Computed values

| formula | symmetry | case | theory | remark | result |
|---|---|---|---|---|---|
| LiNd2O3H | Immm | (010) surface, 7.3 Å film | DFT (PBEsol) | - | vertical distance between the film's topmost and bottommost nuclei 6.062 Å; shortest interatomic distance 1.713 Å |
| Ag5Al2 | R-3m | (10-11) slab, film thickness 10.0 Å | r2SCAN meta-GGA | doubtful: the cells may differ in a second way, such as a distortion that only some of them made, so their differences needn't come from the stated change | vertical distance between the film's topmost and bottommost nuclei 10.53 Å |
| Na2LiCoH6 | P-3m1 | (11-20) surface, 5.0 Å film | HSE06 hybrid DFT | - | vertical distance between the film's topmost and bottommost nuclei 4.258 Å; shortest interatomic distance 1.533 Å |
| K3CrH6 | Fm-3m | (110) surface, 11.9 Å film | HSE06 hybrid DFT | - | vertical distance between the film's topmost and bottommost nuclei 11.03 Å; shortest interatomic distance 1.721 Å |
| LaScAl2O6 | Imm2 | (100) surface, 10.6 Å film | DFT (PBEsol) | doubtful: the cells may differ in a second way, such as a distortion that only some of them made, so their differences needn't come from the stated change | vertical distance between the film's topmost and bottommost nuclei 9.606 Å |
| K2MgH3F | Immm | (010) slab, film thickness 10.1 Å | HSE06 hybrid DFT | - | vertical distance between the film's topmost and bottommost nuclei 8.213 Å; shortest interatomic distance 1.979 Å |
| LaY5Al4 | P4/mmm | (110) slab, film thickness 7.5 Å | r2SCAN meta-GGA | doubtful: the cell's symmetry or starting geometry may have kept it from a lower structure | vertical distance between the film's topmost and bottommost nuclei 5.361 Å |
| YbH2O2Cl | P2_1/m | (010) slab, film thickness 7.0 Å | r2SCAN meta-GGA | - | vertical distance between the film's topmost and bottommost nuclei 7.760 Å; shortest interatomic distance 0.963 Å |
| K2SiH6 | P-3m1 | (11-20) surface, 7.9 Å film | HSE06 hybrid DFT | - | vertical distance between the film's topmost and bottommost nuclei 7.496 Å; shortest interatomic distance 1.549 Å |
| CsGaH4 | Pnma | (100) slab, film thickness 4.9 Å | HSE06 hybrid DFT | doubtful: two programs disagree under PBEsol | vertical distance between the film's topmost and bottommost nuclei 4.780 Å; shortest interatomic distance 1.584 Å |
| LiMgH3 | R-3 | (11-20) slab, film thickness 7.4 Å | HSE06 hybrid DFT | - | vertical distance between the film's topmost and bottommost nuclei 6.710 Å; shortest interatomic distance 1.833 Å |
| HCoO2 | R-3m | (10-10) slab, film thickness 4.9 Å | r2SCAN meta-GGA | - | vertical distance between the film's topmost and bottommost nuclei 5.498 Å; shortest interatomic distance 0.977 Å |
| BaAu3Si | R3m | (11-20) slab, film thickness 13.5 Å | r2SCAN meta-GGA | doubtful: the cells may differ in a second way, such as a distortion that only some of them made, so their differences needn't come from the stated change | vertical distance between the film's topmost and bottommost nuclei 13.35 Å; shortest interatomic distance 2.397 Å |
| Rb2PdH4 | P4_2/mnm | (100) slab, film thickness 8.7 Å | HSE06 hybrid DFT | - | vertical distance between the film's topmost and bottommost nuclei 7.804 Å; shortest interatomic distance 1.634 Å |
| Cs5HBr4 | I4/mmm | (001) slab, film thickness 17.6 Å | HSE06 hybrid DFT | - | vertical distance between the film's topmost and bottommost nuclei 14.28 Å; shortest interatomic distance 3.369 Å |
| HCdOF | Pmn21 | (010) surface, 11.0 Å film | HSE06 hybrid DFT | - | vertical distance between the film's topmost and bottommost nuclei 9.656 Å; shortest interatomic distance 0.972 Å |
| Rb5H3Cl2 | C2/m | (100) surface, 6.2 Å film | HSE06 hybrid DFT | - | vertical distance between the film's topmost and bottommost nuclei 4.415 Å; shortest interatomic distance 2.520 Å |
| Zr2PdH2 | I4/mmm | (100) surface, 4.7 Å film | r2SCAN meta-GGA | - | vertical distance between the film's topmost and bottommost nuclei 3.481 Å; shortest interatomic distance 1.989 Å |
| Li4BaBi2 | R-3m | (10-10) slab, film thickness 4.2 Å | r2SCAN meta-GGA | doubtful: the cells may differ in a second way, such as a distortion that only some of them made, so their differences needn't come from the stated change | vertical distance between the film's topmost and bottommost nuclei 4.430 Å |
| KAg2SbSe4 | I-42m | (100) slab, film thickness 17.5 Å | HSE06 hybrid DFT | - | vertical distance between the film's topmost and bottommost nuclei 17.37 Å; shortest interatomic distance 2.476 Å |
| FrHPo | Amm2 | (010) slab, film thickness 6.2 Å | r2SCAN meta-GGA | - | vertical distance between the film's topmost and bottommost nuclei 6.497 Å; shortest interatomic distance 0.750 Å |
| K2CdSbH | P21/m | (100) surface, 14.1 Å film | HSE06 hybrid DFT | - | vertical distance between the film's topmost and bottommost nuclei 12.50 Å; shortest interatomic distance 1.906 Å |
| CsBeBr3 | Cmc2_1 | (010) slab, film thickness 14.2 Å | r2SCAN meta-GGA | doubtful: the cells may differ in a second way, such as a distortion that only some of them made, so their differences needn't come from the stated change | vertical distance between the film's topmost and bottommost nuclei 11.26 Å |
| CaCuP2 | Cmcm | (001) slab, film thickness 12.8 Å | r2SCAN meta-GGA | - | vertical distance between the film's topmost and bottommost nuclei 10.80 Å |